Simulation summary

We ran PET-MAD-S 1.6 (machine-learned potential) on a Ga-on-Al substitution in AlSc3O in Pm-3m, No. 221 (1 out of 8) and found that its ΔE_sub is -0.22 eV. We ran r²SCAN on Pt2La2PAsO2 in P4mm, No. 99 and found that its volume per atom is 18.4 A^3/atom. When a C-on-N substitution in Ti2N in P-3m1, No. 164 (1 out of 9) is calculated with HSE06, the ΔE_sub is 1.94 eV. We ran PBEsol on a neutral Zn-on-Mg antisite defect (site 2 of 2) in AlZnMg6 in P3m1, No. 156 (72 atoms per supercell, pure elements as reference) and found that its ΔEf is 0.07 eV. When Pt2Fe(110) in I4/mmm, No. 139 (9.6 Å thick film) is calculated with HSEsol (remark: doubtful: it includes the strain energy of another functional's geometry), the γ_surf is 2.27 J/m^2. We ran WC on Pt2SrGe(10-10) in P63/mmc, No. 194 (11.3 Å thick film) (remark: doubtful: it includes the strain energy of another functional's geometry) and found that its γ_surf is 1.57 J/m^2. When NaO4I(001) in C2/c, No. 15 (5.9 Å thick film) is calculated with r²SCAN, the EA is 5.53 eV. We ran MS-B86bl on ordered HgSi0.5Ge0.5S in Pc, No. 7 and found that its formation enthalpy is -0.03 eV atom⁻¹. When In3Ag7(100) in C2/m, No. 12 (7.3 Å thick film) is calculated with r2SCAN+D3(BJ)-ATM, the calculated VBM–CBM gap is 0.00 eV. We ran r²SCAN on neutral Ar in an interstitial position in Sc2AsSe in P4/mmm, No. 123 (supercell of 32 atoms) and found that its largest displacement of a host atom is 0.440 Å. We ran SevenNet-l3i5+D3(BJ) (machine-learned potential) on ReCsF6(11-20) in R-3, No. 148 (8.0 Å thick film) and found that its γ_surf is 0.22 J/m^2. We ran r²SCAN on the (010) surface of MgZn4Se4Te in Cm (6.1 Å film) and found that its ionisation energy is 5.86 eV.